Computed values

## amorphous InGaZnO4 of low density (5.53 g/cm³), interstitial H (charge 0; as H on metal; nearest metals In at 2.1 Å, In at 2.7 Å, In at 2.8 Å, Zn at 3.0 Å and In at 3.4 Å)
HSE06 on r2SCAN geometries results
remark: not checked against measurements; a learned potential made the glass; this form is never the stable one in HSE06
standard deviation σ of the entire In, Ga and H hyperfine pattern in ESR: 32.8 mT
square root of the second central moment of the full EPR spectrum due to In, Ga and H hyperfine interactions without the nucleus contributing most: 20.7 mT
normalized participation ratio of the spin density (~170-atom cell): 0.016

## α-cristobalite SiO$_2$(101) slab with single (Q3) silanols at a coverage of 4.9 nm⁻², C atom (in C6H19AlN3; bonded to 3 H and N; C-N 1.48 Å; one of 2 alike) of reacted Al(NMe2)3 (turned into C6H19AlN3 (with H from the slab, on O)), at a coverage of 0.61/nm²
r2SCAN+rVV10 results
remark: other products may be lower
d_C-H: 1.09 Å
vertical position with respect to the top non-H surface atom prior to adsorption: 2.0 Å